We ran rSCAN on tetragonal CuNiRh (I4mm) and found that its net magnetic moment is 0.53 μB per atom.
When SnGeSi4P8 (Pm) is calculated with PET-OMAD-S (machine-learned potential), the lowest optical phonon at the zone centre (negative if imaginary) is -145.8 cm⁻¹.
We ran DFT (PBE) on Tl2CdGeTe4 (I-42m) (+2% uniaxial strain along [001]) and found that its energy relative to the unstrained cell is 1.717 meV/atom and its uniaxial stress, positive in tension is 0.814 GPa.
We ran DFT-LDA on L21 AlRu2Ti and found that its volume is 13.4 Å³ per atom.